The (101) surface of Ti4Co5Cu (P4/mmm) (8.7 Å film) was studied in r2SCAN+rVV10 (remark: doubtful: it includes the strain energy of another functional's geometry), where its E_surf equals 2.4 J/m^2. HfAuCuIn(110) (F-43m) (6.9 Å film) was studied in r2SCAN, where its E_surf equals 1.3 J/m^2. Within PBEsol, ordered Ga0.25Al0.75P0.5Sb0.5(010) (Cm) (8.2 Å film) is found to have an E_surf of 0.7 J/m^2. Within SG4, BaAg2InSn(100) (Imm2) (9.4 Å film) (remark: doubtful: it includes the strain energy of another functional's geometry) is found to have an E_surf of 0.7 J/m^2. Within OFR2, TiRhCoZn(110) (F-43m) (10.4 Å film) (remark: doubtful: it includes the strain energy of another functional's geometry) is found to have an E_surf of 2.3 J/m^2. ordered In0.6Ga0.4P0.8Sb0.2(11-20) (R3m) (6.2 Å film) was studied in r2SCAN, where its E_surf equals 0.6 J/m^2. Ag2Zn3Ga2(001) (C2/m) (6.5 Å film) was studied in GAM (remark: doubtful: it includes the strain energy of another functional's geometry), where its E_surf equals 0.6 J/m^2. The (10-11) surface of Ir3Zn2 (R-3m) (7.1 Å film) was studied in PBEsol, where its E_surf equals 2.5 J/m^2. Within r2SCAN+SOC, Ir2PdGa3(101) (P4/mmm) (11.2 Å film) (remark: doubtful: it includes the strain energy of another functional's geometry) is found to have an E_surf of 1.7 J/m^2. MnNiN2(110) (I-42d) (4.5 Å film) was studied in HSEsol (remark: doubtful: it includes the strain energy of another functional's geometry), where its E_surf equals 1.4 J/m^2. Mg2Sc2Pd(110) (I4/mmm) (9.2 Å film) was studied in optB88-vdW (remark: doubtful: it includes the strain energy of another functional's geometry), where its E_surf equals 1.2 J/m^2. Within r2SCAN+rVV10, the (101) surface of Ca5Ag4Zn (P4/mmm) (14.3 Å film) is found to have an E_surf of 1.0 J/m^2. Within PBEsol, the (0001) surface of Co2GaGe2 (P-3m1) (18.9 Å film) is found to have an E_surf of 1.3 J/m^2. Ti5AlPb2(101) (I4/mcm) (6.9 Å film) was studied in SevenNet-l3i5 (machine-learned potential), where its E_surf equals 1.2 J/m^2. Bi3Sb2Te2(100) (C2/m) (14.4 Å film) was studied in PET-MAD-S 1.6 (machine-learned potential), where its E_surf equals 0.1 J/m^2. ScCoGe(10-10) (P-62m) (16.5 Å film) was studied in MACE-MPA-0 (machine-learned potential), where its E_surf equals 1.8 J/m^2.